When 4H-SiC (P63mc) with Tl on 6.25% of the C sites (3.0×10²¹ cm⁻³) (periodic array of neutral dopants, site beside 4 Si (hexagonal), at the undoped r2SCAN lattice, site symmetry 3m, no spin-orbit coupling) is calculated with DFT-r2SCAN (remark: not checked against measurements; the structure may be peculiar to so small a cell; another form is close in energy, and other methods may prefer it), the computed mean energy of the Tl p level in the gap (above the valence band edge) is 2.03 eV, the computed bottom of the Tl p level in the gap (above the valence band edge) is 1.39 eV, the computed top of the Tl p level in the gap (above the valence band edge) is 2.68 eV, the filling of the Tl p level in the gap is 80 % and the share on Tl of the Tl p level in the gap is 32 %.